LiSmCu2P2 (P-3m1) | DFT-HSE06 | intrinsic carrier conc. (T = 300 K): 2.1e+20 cm^-3 | intrinsic carrier conc. (T = 600 K): 2.3e+20 cm^-3 | intrinsic carrier conc. (T = 900 K): 2.6e+20 cm^-3